* 4H-SiC in P6₃mc, no. 186, As_Si-F_C pair, 4H polytype, charge +1, spin 1/2, on the hexagonal site of Si and the quasi-cubic site of C, about C1 symmetry, nucleus: Si with 4 C at 1.88 to 1.90 Å, 3.11 Å from the atom with the most spin: DD-PBE0 on HSE06 geometries ∫(ρ↑ − ρ↓) dV over the atom's Voronoi cell 0.011 electrons
* monoclinic HfO2 in P21/c, S on O's site next to Si on Hf's site, charge +1, spin 1/2, on the O site with 4 Hf at a mean 2.20 Å, about C1 symmetry, nucleus: Si with 4 O at 1.66 to 1.83 Å and 1 S at 2.18 Å, part of the defect, 2.18 Å from the atom with the most spin: PBEsol on HSE06 geometries (remark: this charge is never the stable one) ∫(ρ↑ − ρ↓) dV over the atom's Voronoi cell -0.004 electrons
* monoclinic ZrO₂, Se_O center, charge -1, spin 1/2, on the O site with 3 Zr at a mean 2.09 Å, about C1 symmetry, nucleus: Zr with 6 O at 2.14 to 2.27 Å and 1 Se at 2.49 Å, with the most spin: DD-PBE0 on HSE06 geometries ∫(ρ↑ − ρ↓) dV over the atom's Voronoi cell 0.374 electrons
* ordered Hf₀.₅Zr₀.₅O₂ in Pc, no. 7, Sr_Hf-Ta_Hf pair, polar orthorhombic phase, Hf and Zr in alternate (001) planes, charge -2, spin 1/2, about C1 symmetry, nucleus: Hf with 7 O at 2.03 to 2.26 Å, 3.75 Å from the atom with the most spin: PBEsol on HSE06 geometries ∫(ρ↑ − ρ↓) dV over the atom's Voronoi cell 0.009 electrons
* A-type La₂O₃, N_O-V_La pair, charge -3, spin 1/2, on the O site with 6 La at a mean 2.73 Å, about C1 symmetry, nucleus: La with 6 O at 2.38 to 2.75 Å and 1 N at 2.74 Å, 2.74 Å from the atom with the most spin, mean of 2 alike: PBEsol on HSE06 geometries ∫(ρ↑ − ρ↓) dV over the atom's Voronoi cell -0.002 electrons
* Si, Au_Si-Sb_Si pair, charge 0, spin 1, about C3v symmetry, nucleus: Si with 4 Si at 2.35 to 2.37 Å, 3.83 Å from the atom with the most spin, mean of 6 alike: DD-PBE0 on HSE06 geometries (remark: the ground state is unsure) ∫(ρ↑ − ρ↓) dV over the atom's Voronoi cell 0.041 electrons
* beta-Si3N4 in P63/m, C on N's site next to Mg on Si's site, charge 0, spin 1/2, on the N site with 3 Si at a mean 1.73 Å, about C1 symmetry, nucleus: Si with 4 N at 1.63 to 1.99 Å, 2.9 Å from the atom with the most spin: r2SCAN on HSE06 geometries ∫(ρ↑ − ρ↓) dV over the atom's Voronoi cell 0.021 electrons